DFT results

Formula; Symmetry; Functional; Mean distance from the Co site to its first shell of neighbours [Å]
Co3Sn3Si; Cm; DFT (r2SCAN); 2.580